We ran r2SCAN+rVV10 on one Y atom on free-standing graphene with a divacancy rebuilt as three pentagons and three heptagons (where it lands) (remark: an electronic state is unsure; the spin state depends on the k-mesh) and found that its m_Hirshfeld(Y) is 0.47 μB and its total magnetic moment is 0 μB.